{"formula": "Cu (copper)", "sg": "Fm-3m", "case": "(111) slab, 12.4 Å film", "xc": "DFT (PBEsol)", "average DOS within approximately ±0.2 eV of the Fermi level [states/eV per atom]": 0.311}
{"formula": "MnSe (manganese(II) selenide)", "sg": "P63/mmc", "case": "(10-10) slab, 6.5 Å film", "xc": "DFT (PBEsol)", "remark": "not the ground state", "average DOS within approximately ±0.2 eV of the Fermi level [states/eV per atom]": 0.554, "spin polarization near the Fermi level [%]": 12.02, "maximum atom-resolved spin moment [μB]": 3.660}
{"formula": "L12 Fe3Ga", "sg": "Pm-3m", "case": "(111) surface, 4.2 Å film", "xc": "DFT (PBEsol)", "average DOS within approximately ±0.2 eV of the Fermi level [states/eV per atom]": 1.209, "spin polarization near the Fermi level [%]": -59.86, "maximum atom-resolved spin moment [μB]": 2.424}
{"formula": "Zr (zirconium)", "case": "(111)-oriented film, about 10 Å thick", "xc": "WC", "average DOS within approximately ±0.2 eV of the Fermi level [states/eV per atom]": 1.572}